Simulation summary

Hg3Zn5S5Se3 (P3m1), neutral vacant Hg site (Va_{Hg}) (site 3 of 3), 48 atoms/cell / r2SCANh / calculated gap between the highest occupied and lowest unoccupied levels: 0.000 eV
Sr2Bi2O5 (P21/m), Ge replacing Bi (Ge_{Bi}) (site 2 of 2), 1 in every 8 substituted / PBEsol / net spin magnetisation per cell: 1 μB / maximum spin magnetic moment on a single atom: 0.121 μB